Calculated properties

compound; symmetry; system; method; result
HgCN2; P21/c, #14; +1.2% axial strain in the [001] direction; mBJ; calculated min. direct gap 3.179 eV
Pt3Tl; Pm-3m; -; optPBE-vdW; calculated electronic band gap 0.00 eV